Calculated properties

r²SCAN+rVV10 predicts that the etch step CH3F(g) → CH3 (on 3 Re) + F (on 3 Re) (CH3F breaking its C-F bond) on clean Re(0001) slab (A = 1.05 nm² per surface cell) has a fluorine-carbon distance in the transition-state geometry, for the bond that breaks of 1.94 Å and a lower bound on the imaginary frequency of the transition state of 526 cm-1.